Computed values

- Lu3Ru2Ge3 (Cmcm), (110) surface, 7.8 Å film: DFT-PBEsol electron work function 3.65 eV
- Li, slab model of the (0001) surface, t ≈ 15 Å, outermost Li atoms replaced with Mg: DFT (LDA) electron work function 3.99 eV